TiSiO4 (Cmmm), on the lattice of SnSiO4; LDA; bulk modulus 183 GPa